Calculated properties

- aqueous deprotonation step [WO₂F₃(H₂O)]⁻ → [WO₂F₃(OH)]²⁻ + H⁺: r²SCAN-D4/SMD//B3LYP-D4 with no outer waters and a literature proton hydration energy (remark: the same calculation in ωB97M-V/SMD missed its lab check; the method's mean absolute error on like measurements is 4.0 log units) acid dissociation constant (pKa) at 25 °C 8.0
- the Σ5 (310)[001] symmetric tilt grain boundary in fcc Ag, pulled along its normal at 0 K with the lateral lattice held, 40-site bicrystal 4.1 Å across at its narrowest with boundaries 13 Å apart, 450 eV cutoff, strain counted from the clean bicrystal's length, tension positive: r2SCAN σnn(ε = 0%) 0.6 GPa, σnn(ε = 3%) 3.5 GPa, σnn(ε = 6%) 5.6 GPa, σnn(ε = 9%) 7.4 GPa, σnn(ε = 12%) 8.8 GPa, σnn(ε = 13.5%) 9.2 GPa
- single gas-phase pair of neutral Si and Br atoms, lowest-energy state found, with respect to the isolated atoms: scalar-relativistic ωB97M-V (remark: not checked against measurements) potential energy of interaction with the atoms 1.8 Å apart -1.481 eV, potential energy of interaction with the atoms 2 Å apart -3.380 eV
- beta-Si3N4 (space group P63/m), Cr on Si's site, charge 0, spin 1, about Cs symmetry, nucleus: Si with 4 N at 1.73 Å, 3.04 Å from the atom with the most spin: HSE06 net spin within the atom's Voronoi cell 0.004 electrons, s-orbital spin population in the atom's PAW sphere 0.001 electrons, p-orbital spin population in the atom's PAW sphere 0.003 electrons, Nd↑ − Nd↓ in the atom's PAW sphere 0.001 electrons
- RP-phase Ba₃Ti₂O₇, (001) film at 0% biaxial strain, space group Fmm2, the ideal Ruddlesden-Popper cell's axes a ≤ b: r²SCAN+rVV10 (remark: not checked against measurements; functionals disagree on how polar it is; the cell is polar, so this may be a frozen ferroelectric's response) P_ion (formal charges) 13.1 μC cm⁻²
- oxidative attack of HO₂⁻ on the Si–Si bond of the Si(SiH₃)F₂–SiH₃ cluster model of Si in water, 3 additional explicit water molecules, 1 M etchant, stepwise oxidation: LC-ωPBE-D3(BJ)/SMD//B3LYP-D4 (remark: this method missed its lab check) Gibbs free energy of association of the separated reactants into the reactant complex at 25 °C 22.0 kJ/mol, Gibbs energy change from the separated reactants to the first intermediate (adduct) at 25 °C 9.3 kJ/mol, Gibbs energy of the second transition state relative to the separated reactants (Si-O forms and Si-O breaks, 25 °C) 14.4 kJ/mol, Gibbs energy of the second intermediate relative to the separated reactants (with the bond whole, 25 °C) 13.8 kJ/mol, Gibbs energy of the third transition state relative to the separated reactants (Si-O forms and Si-O breaks, 25 °C) 23.5 kJ/mol, ΔG(separated reactants → adduct IM3) at 25 °C -40.8 kJ/mol
- amorphous In2O3, In atom (bonded to 6 O; 2.78 Å from the defect) at interstitial H (charge -1; as a hydroxyl; nearest metals In at 2.7 Å, In at 2.7 Å, In at 2.8 Å, In at 3.0 Å and In at 3.1 Å): r2SCAN (remark: such values missed their lab check, which had only other elements; a learned potential made the glass; it may ionize in a larger cell; metals trap two of the electrons, and in HSE06 such forms are almost never as stable as charge +1) ¹¹⁵In quadrupolar coupling constant C_Q -224 MHz, electric field gradient asymmetry parameter 0.52
- zinc-blende aluminum arsenide (space group F4̄3m, No. 216), Ru_Al defect: DD-RSH-CAM ZPL energy for electron capture by the +1 charge state 1.36 eV, Franck–Condon shift for electron capture at charge +1 0.25 eV, average phonon energy ⟨ħω⟩ for electron trapping at a defect of charge +1 30 meV, lower-bound Huang-Rhys factor for capture of an electron by the defect with charge +1 8.4, classical nonradiative multiphonon (NMP) barrier for electron capture in charge state +1 1.22 eV, vertical emission energy for radiative electron capture by the +1 state 1.10 eV
- zinc-blende GaAs (space group F-43m), Ru on Ga's site, charge +1, no free-carrier scattering, 1e20 defects/cm³: PBEsol (partly with r²SCAN force constants) + T-matrix and Boltzmann transport (remark: the same calculation in r2SCAN missed its lab check on dopants that give free carriers; the defect's scattering is probably a little low; from a small supercell, whose images affect the defect strongly) phonon thermal conductivity at 300 K with defect-induced force-constant changes but no mass difference 29.7 W/(m·K)
- elementary step CHCCH* + O* → CHCC* + OH* on Mo(111): r²SCAN+rVV10//rev-vdW-DF2 (remark: not checked against measurements) surface reaction energy ΔE, each adsorbate in its own cell 0.26 eV
- free-standing 2H-WSe₂ monolayer with Hf at the W site: HSE06 (remark: such sites, shapes and spins missed their lab check) net atomic charge of Hf from Bader analysis, charge state -1 1.86 e, spin magnetic moment per supercell, charge state -2 0.0 μ_B, nearest-neighbor Hf–Se distance in charge state -2 2.61 angstrom, net atomic charge of Hf from Bader analysis, charge state -2 1.84 e
- reactant complex of the gas-phase abstraction Ir(EtCp)(chd) + H → Ir(cyclo[C(CHCH3)CHCHCHCH])(chd) + H2, doublet; chd: 1,3-cyclohexadiene: PBE0-D3(BJ)//ωB97X-D3(BJ) (remark: not checked against measurements) enthalpy minus the summed enthalpies of the isolated reactants, all at 298 K -2.3 kJ/mol
- amorphous H₁₂Si₁₀₈ (a-Si:H, 10 at.% H), one N2 molecule, bottleneck in one amorphous cell, ringed by 11 Si atoms, centred 1.28 Å from the closest atom of the unperturbed matrix, shortest contact d(N–H) = 2.22 Å: rev-vdW-DF2 on r²SCAN+rVV10 geometries (remark: not checked against measurements; a learned potential made the glass; for the intact gas, which may also react with the glass; the gas is partly an ion, which semilocal DFT favours) activation energy for permeation, from the gas phase to the top of the easiest path through the glass 2.38 eV, Ea for diffusion (highest transition state on the easiest route through the glass vs. the most stable site) 2.02 eV
- breaking of the silicon-silicon bond in Si(SiH₃)F₂-SiH₃ (a molecular model of silicon) by the OH⁻ ion in water, 3 additional explicit water molecules, 1 M etchant, associative mechanism: LC-ωPBE-D3(BJ)/SMD//B3LYP-D4 (remark: this method missed its lab check) Gibbs free energy barrier at 25 °C (largest rise from the reactants or any preceding minimum) 59.8 kJ/mol, log10 of the Eyring rate constant per bond (s⁻¹) at 25 °C and 1 M etchant 2.3
- bare Rh(111), C atom (bonded to 3 H and N; one of 8 alike) of intact adsorbed Zr(NMe2)4, coverage 1.01 per nm²: r²SCAN+rVV10 length of the shortest carbon–hydrogen bond 1.09 angstrom, longest C–H bond length 1.11 angstrom, internuclear distance of the carbon-nitrogen bond 1.46 angstrom, vertical offset Δz from the highest non-H atom of the pre-adsorption surface 2.8 angstrom
- nickel monoaluminide (space group Pm3̄m, No. 221), Mn_Al defect, rich limits from the elemental reference phases or the onset of spontaneous vacancy formation, neglecting secondary compound phases: optB86b-vdW on r²SCAN geometries (remark: not checked against measurements) dissolution energy of Mn from bulk Mn (Ni-rich) -0.12 eV, dissolution energy of Mn from bulk Mn (Al-rich) 0.94 eV
- amorphous oxide with a metal composition of In:Ga:Zn = 2:1:1, O atom (bonded to 2 In and 1 Ga; 2.73 Å from the defect) at interstitial H (charge -1; as H on metal; nearest metals Ga at 1.6 Å, In at 2.1 Å, Ga at 2.9 Å, Ga at 3.3 Å and Ga at 3.7 Å): r2SCAN (remark: not checked against measurements; a learned potential made the glass; usually not the lowest form at this charge; includes a lasting rearrangement of the glass; without the cell's charged background, about 0.2 eV higher per unit of positive charge; with the core hole its sign may differ) initial-state chemical shift of the O 1s binding energy from its mean in the defect-free film 0.27 eV, defect-induced initial-state shift in the O 1s binding energy of the same atom -0.11 eV
- reaction of [CrO₂(O₂)(OH)]⁻ with H₂O₂ in water to give [CrO(O₂)₂(OH)]⁻ and H₂O, ligand, in any protonation state: peroxide: r²SCAN-D4/SMD//B3LYP-D4 with no outer waters (remark: not checked against measurements, and ωB97M-V/SMD's mean absolute error on binding constants is 8.1 log units) logarithm of the equilibrium constant (log_10 K) at 25 °C 4.0
- amorphous Al2O3 with 7.2 OH per nm², reaction O-H* + Ru(EtCp)2 → O-Ru(EtCp)* + EtCpH (Ru(EtCp)2 = bis(ethylcyclopentadienyl)ruthenium) at a full inhibitor layer of acetylacetone (enol) (bound by Hacac + OH* → C5H7O2* + H2O; 3.6 per nm²), less one molecule per cell,, 1.11 nm² cell, gas at 10 Pa: transition-state theory on optB88-vdW//r²SCAN+rVV10 (remark: not checked against measurements; an unconfirmed saddle; one patch of a glass that a learned potential made; the separated products may be too high; the slab has a lower form; with estimated vibrations) lg(r_net / s⁻¹) per site, competing pathways excluded, T = 150 °C -24.3, lg(r_net / s⁻¹) per site, competing pathways excluded, T = 250 °C -20.0, lg(r_net / s⁻¹) per site, competing pathways excluded, T = 350 °C -17.2
- SiO₂(101) (α-cristobalite) with a surface hydroxyl density of 4.9 nm⁻² in the form of single silanols, etch step H(g) → H (on its neighbour O), with none of the surface's bonds parted (the first reaction of H• near the Si-O back bond of (*O)2(*S)SiF; S in place of one of the site's O neighbours), 1.63 nm² supercell: transition-state theory on r²SCAN+rVV10 (remark: this method missed its lab check on barriers; another bond may react more easily; semilocal DFT tends to lower or remove radicals' barriers) common logarithm of the reaction frequency per free site in s⁻¹ at 25 °C, gas supplied at 1 Torr -18.8, common logarithm of the reaction frequency per free site in s⁻¹ at 250 °C, gas supplied at 1 Torr -8.6, common logarithm of the reaction frequency per free site in s⁻¹ at 600 °C, gas supplied at 1 Torr -3.1
- silicon-I, (Al_Si–Hᵢ) defect complex, charge 0, Cs symmetry, local vibrational mode: the highest of 2, mainly a stretch of Si-H: r2SCAN fraction of the mode's kinetic energy localized on the defect's H atom 0.98, tilt of the defect H atom's oscillation direction away from ⟨111⟩ 4 degrees
- CCCC* dissociation to CCC* + C* on MnP-type RhSi(011) (Si termination, b < a < c setting): rev-vdW-DF2 C···C distance in the TS, breaking bond 2.24 angstrom, imaginary frequency of the transition state (magnitude, rigid slab) 192 cm-1, net adsorbate charge at the transition state from Bader analysis -3.07 e, ZPE(TS) − ZPE(reactant state) -0.06 eV
- gas-phase electron-impact dissociative ionization S(OH)₂ + e⁻ → OH⁺ + S(OH) + 2e⁻: B2GP-PLYP-D3(BJ)//ωB97X-D3(BJ) (remark: not checked against measurements) thermodynamic threshold energy at 0 K 15.96 eV
- bare amorphous InGaZnO₄ substrate, surface O atom (bonded to Ga, and to Mo of the adsorbate; 0.3 Å above the adsorbate-free surface's top heavy atom) beside reacted MoO2Cl2 (split into ClMoO2 (on Ga and O) and Cl (on Zn)), areal coverage of 0.86 per square nanometer: r²SCAN on r²SCAN+rVV10 geometries (remark: one small patch, and a learned potential made the glass; other products may be lower) Bader charge on O in the ground state -1.02 e
- SiHOC(CF₃)(CHC(CF₃)(O))(ads) on Cu(111): rev-vdW-DF2 intra-adsorbate Si–H bond length 1.50 angstrom, longest intra-adsorbate C-F bond length 1.37 angstrom
- 180° ferroelectric domain wall parallel to (110) in the polar orthorhombic (Pca2_1) phase of HfO₂, with the tetragonal pattern kept and the polar layers shifted by half a cell: PBEsol (remark: not checked against measurements) domain-wall energy 418.3 mJ/m², barrier to translate the whole wall by one step with each O remaining in its original cation tetrahedron 38.1 mJ/m², difference in polarization between the two sides of the wall, O staying in its cation tetrahedron 108.7 μC cm⁻²
- amorphous In-Ga-Zn oxide (In:Ga:Zn = 1:2:1), O atom (bonded to 1 In, 1 Ga and 1 Zn; to 1 In, 1 Ga and 2 Zn without the defect; 2.80 Å from the defect) at interstitial H (charge -1; as H on metal; nearest metals Zn at 1.6 Å, In at 1.9 Å, Ga at 2.8 Å, In at 2.9 Å and In at 2.9 Å): HSE06 on r²SCAN geometries (remark: such values missed their lab check; a learned potential made the glass; usually not the lowest form at this charge) ¹⁷O quadrupole coupling C_Q (eQV_zz/h) 3.19 MHz
- O_i defect in amorphous In-Zn oxide, cation ratio In:Zn = 1:3, at a site where it rests at charge 0 as a peroxide ion, with O bonded to Zn at 1.98 Å, In at 2.18 Å, and O bonded to Zn at 1.94 Å, Zn at 2.08 Å, In at 2.27 Å: HSE06 (relaxed in HSE06) (remark: a learned potential made the glass; not checked against measurements, and a related check on crystals missed; one site in one model; includes a lasting rearrangement of the glass) (0/1-) level's depth below the conduction band minimum 0.37 eV, (0/2-) level relative to the valence band maximum 1.43 eV, (0/1-) level relative to the valence band maximum 1.76 eV
- single gas-phase pair of neutral Tc and Pd atoms, lowest electronic state found, positive when Pd carries the partial positive charge: scalar-relativistic r²SCAN dipole moment at a separation of 0.3 Å -0.22 D, dipole moment at a separation of 0.35 Å -1.98 D, dipole moment at a separation of 0.4 Å -1.21 D, dipole moment at a separation of 0.45 Å -1.33 D, dipole moment at a separation of 0.5 Å -2.21 D, dipole moment at a separation of 0.6 Å -2.07 D
- TiNF₂* + H* → TiNF* + HF* step on the (100) surface of TiN with mixed N/Ti termination: RPBE//rev-vdW-DF2 (remark: freeing the products takes more than this barrier; a reactant or product has no intact minimum) Ea relative to separately adsorbed reactants 2.02 eV
- single gas-phase pair of neutral Se and Cd atoms, lowest electronic state obtained, classical binary collision, repulsive part of the potential only, selenium on cadmium at rest, incident energy in the lab frame: scalar-relativistic r²SCAN (remark: not checked against measurements) nuclear contribution to the stopping cross section at 170 eV 377 eV Å², nuclear contribution to the stopping cross section at 511 eV 733 eV Å², nuclear contribution to the stopping cross section at 1703 eV 1380 eV Å², nuclear contribution to the stopping cross section at 5108 eV 2150 eV Å²
- initially bare diamond(100), with symmetric dimers (2×1), after adsorbing 19.8 F per nm², reaction F(g) → F(surface), 1.01 nm² cell: r²SCAN+rVV10 (remark: this method missed its lab check on metals; a rebuilt layer, which a real surface needn't reach; r2SCAN+rVV10's magnetism here may be an artefact; this coverage is unstable against its neighbours, or a lower structure was missed) integral reaction energy at this coverage, averaged from zero coverage -4.04 eV